HSE06 on r2SCAN geometries predicts that an O atom (of a hydroxyl; neighbours Ga at 1.89 Å (which has 5 O), In at 2.18 Å (5 O); H at 0.976 Å; 0.98 Å from the defect) at interstitial H (charge -1; as a hydroxyl; nearest metals Zn at 2.3 Å, Ga at 2.4 Å, In at 2.6 Å, In at 2.6 Å and In at 2.9 Å) in In-Ga-Zn oxide (amorphous, 10:1:1 metal atomic ratio) (remark: such values missed their lab check; a learned potential made the glass; it may ionize in a larger cell; metals trap two of the electrons, and in HSE06 such forms are almost never as stable as charge +1; includes a lasting rearrangement of the glass; the sign means little, as η is near 1) has a quadrupole coupling C_Q of ¹⁷O of 6.06 MHz and a field-gradient asymmetry η of 0.87.

ωB97X-D3(BJ) gives the metathesis reaction RhCl3 + Al(C2H5)3 → Rh(C2H5)Cl2 + Al(C2H5)2Cl in the gas phase (remark: a ground state's spin is unsure) a transition-state entropy at 298 K and 1 bar (relative to the separated reactants, singlet path, step 2 of 2) of -207.4 J/(mol K) and a zero-point contribution to the transition-state enthalpy (relative to the separated reactants, singlet path, step 2 of 2) of 9.2 kJ/mol.

LAK on r2SCAN geometries gives an O atom (bonded to 2 In and 1 Ga; 3.69 Å from the defect) at interstitial H (charge -1; as H on metal; nearest metals Ga at 1.5 Å, Ga at 2.2 Å, Ga at 2.8 Å, Ga at 3.1 Å and Ga at 3.7 Å) in amorphous In-Ga oxide (In:Ga = 1:2) (remark: such values missed their lab check; a learned potential made the glass; usually not the lowest form at this charge; includes a lasting rearrangement of the glass) a quadrupole coupling C_Q of ¹⁷O of 4.12 MHz.

DFT-LDA gives Hf0.5Zr0.5O2:Ge (6.25 cat%) in the monoclinic P21/c phase (lattice-matched to the polar phase's (111) plane under +2% biaxial strain, own minimum-energy orientation, cation disorder from a single Hf15Zr15Ge2O64 SQS) (remark: not checked against measurements) an energy relative to the polar Pca21 film of -4.3 meV per formula unit.